Calculated properties

A (010)-cut slab of ScAlO3 (about 8 Å thick (on the ordered crystal's own axes), with Ga for the outermost Sc) was studied in hybrid DFT (HSE06), where its electron affinity equals 2.9 eV.
Within vdW-DF3-opt2, a (100) film of Zn2Ge3O8 (about 10 Å thick (on the ordered crystal's own axes), with Cd for the outermost Zn) is found to have an electron affinity of 3.5 eV.
Within HISS, a Ga2AlBAs4(010) slab in Cm, monoclinic (9.6 Å film) is found to have an electron affinity of 4.2 eV.
Within rev-vdW-DF2, a freestanding sheet of In2Sb4Te9 in Cm, monoclinic (2 layers) (remark: doubtful) is found to have an electron affinity of 5.0 eV.
Within sX-LDA, the (001) surface of InSeO3F in P-1 (19.6 Å film) is found to have an electron affinity of 4.0 eV.
Within DFT (PBEsol), a Sc2S3(10-10) slab in R-3c, rhombohedral (3.7 Å film) is found to have an electron affinity of 4.0 eV.
The (010) surface of GeSiO4 in Cmmm (6.1 Å film) was studied in hybrid DFT (HSE06), where its electron affinity equals 4.6 eV.
an ordered Cs0.4Li0.6Br(010) slab in C2/m, monoclinic (4.3 Å film) was studied in DFT (r2SCAN), where its electron affinity equals 1.4 eV.
a Cs3Ag2Cl3Br2(100) slab in I4/mmm, tetragonal (10.2 Å film) was studied in DFT-LDA, where its electron affinity equals 3.0 eV.
a Sr2CrN3(001) slab in P-1, triclinic (12.1 Å film) was studied in hybrid DFT (HSE06), where its electron affinity equals 1.6 eV.
a BaReF6(11-20) slab in R-3m, rhombohedral (11.2 Å film) was studied in DFT (r2SCAN), where its electron affinity equals 3.8 eV.
a Fr2TaOCl5(100) slab in I4mm, tetragonal (10.6 Å film) was studied in SOGGA, where its electron affinity equals 3.9 eV.
a SrAgBiSe3(010) slab in P21/m, monoclinic (10.4 Å film) was studied in DFT (PBEsol), where its electron affinity equals 4.0 eV.
a ZrTaN3(100) slab in Pnma, orthorhombic (8.6 Å film) was studied in hybrid DFT (HSE06), where its electron affinity equals 4.5 eV.
A (110)-cut slab of PbO2 (about 9 Å thick, with S for the outermost O) was studied in vdW-DF2, where its electron affinity equals 6.4 eV.
Arsenic-site germanium in a sheet of AsP (12.5% Ge) was studied in HSEsol, where its electron affinity equals 4.7 eV.
Within HSE12s, the (100) surface of Co2Ge3O8 in C2/m (14.3 Å film) is found to have an electron affinity of 2.1 eV.
The (001) surface of NaRhF6 in Fm-3m (4.2 Å film) was studied in r2SCAN+rVV10, where its electron affinity equals 7.5 eV.
an ordered Mg0.4Zn0.6S0.2Se0.8(11-20) slab in R3m, rhombohedral (8.0 Å film) was studied in DFT (r2SCAN), where its electron affinity equals 3.3 eV.
A freestanding sheet of ordered SnPtS0.5Se3.5 in Cm, monoclinic (1 layer) was studied in HSE03 (remark: doubtful), where its electron affinity equals 4.6 eV.
a CsInBr2(001) slab in C2/c, monoclinic (13.3 Å film) was studied in DFT (PBEsol), where its electron affinity equals 2.0 eV.
Within hybrid DFT (HSE06), a Cd2ZnSeTe2(010) slab in Cmc21, orthorhombic (7.6 Å film) is found to have an electron affinity of 3.7 eV.
an ordered Hg0.6Zn0.4Te(11-20) slab in R3m, rhombohedral (6.7 Å film) was studied in DFT (r2SCAN), where its electron affinity equals 3.9 eV.
Within LAK, a Li2CN2(100) slab in I4/mmm, tetragonal (7.3 Å film) is found to have an electron affinity of 1.3 eV.
a SrTa2O6(11-20) slab in P-31m, trigonal (7.9 Å film) was studied in hybrid DFT (HSE06), where its electron affinity equals 2.6 eV.
Within hybrid DFT (HSE06), an ordered MgS0.5Te0.5(11-20) slab in R3m, rhombohedral (8.5 Å film) is found to have an electron affinity of 3.0 eV.
Within DFT (PBEsol), a K2CdSiTe4(100) slab in I-42m, tetragonal (8.5 Å film) is found to have an electron affinity of 3.8 eV.
a Sc5SbSe5(100) slab in C2/m, monoclinic (5.8 Å film) was studied in DFT (r2SCAN), where its electron affinity equals 3.6 eV.
a ThZrTiO6(010) slab in Cm, monoclinic (5.8 Å film) was studied in hybrid DFT (HSE06), where its electron affinity equals 2.0 eV.
The (010) surface of Sc2V2O7 in C2/m (8.9 Å film) was studied in hybrid DFT (HSE06), where its electron affinity equals 2.5 eV.
a SrSnF6(001) slab in Fm-3m, cubic (13.1 Å film) was studied in DFT (PBEsol), where its electron affinity equals 3.8 eV.
A freestanding sheet of NpSeO5 in P21/m, monoclinic (2 layers) was studied in r2SCAN+D3(BJ), where its electron affinity equals 5.7 eV.